Simulation summary

HSE06 run on tetragonal silver indium selenide, (101) surface, Ag-terminated, with Se and Ag beneath, from the bulk band edges finished: electron affinity = 4.9 eV